Simulation summary

CaMnSnBr6 in P-31c
functional: HSE06
calculated electronic band gap: 3.5 eV